DFT results

DFT (PBEsol) run on Au7Ag2 [P-31m], Ar_{i}^0 center, supercell size: 27 atoms, chemical potential limit: Au-rich finished: E_form = 9.02 eV
WC run on Ag3SiTe4 [Pmn21], V_{Si}^0 center, 32-atom supercell, referenced to the pure elements (remark: doubtful: it includes the strain energy of another functional's geometry) finished: E_form = 1.08 eV